Simulation summary

When Sr$_{8}$Se$_{5}$S$_{2}$ (I4/mmm, #139) is calculated with r2SCANh, the mass that the first step gives off as Se is 34.0 %.